crystal  symmetry  system  method  work function [eV]
Cu5Co2(101) surface  I4/mmm, no. 139  t_film = 10.0 Å  DFT (PBEsol)  4.52
Ag4Au3(001) surface  C2/m, no. 12  t_film = 12.5 Å  DFT (PBEsol)  4.58
Ti2CSb  P63/mmc  (11-20) surface, 8.0 Å film  HSE06 hybrid DFT  4.17
PtY2Te(11-20) surface  R3m, no. 160  t_film = 8.3 Å  DFT (PBEsol)  3.47